DFT results

Crystal  Space group  Theory  in-plane (ab) hole effective mass [m0]  Hole effective mass along c [m0]
tetragonal AlGaCdSe4  I-4, No. 82  r2SCAN+rVV10  1.1  0.92